AFQMC on cohesion (against r2SCAN) predicts that YScF6 (space group Fm-3m) has an AFQMC correction to E_coh of 0.02 eV atom⁻¹.